Simulation summary

the study of adsorption in HSE06 (starting from r2SCAN's structures) predicts that the (10-11) facet of Ba$_{2}$Au$_{17}$ (R-3m) (remark: on one of two sides that nearly tie) has an adsorption energy E$_{ads}$ of H at the HSE06 level of -0.005 eV, a ΔE$_{ads}$(CO) at the HSE06 level of -0.33 eV and a HSE06 adsorption energy difference E$_{ads}$(H) − E$_{ads}$(CO) of 0.33 eV.
HSE06 predicts that MgAl6O10 (Cm) has a net magnetic moment μ of 0.00 Bohr magnetons per atom.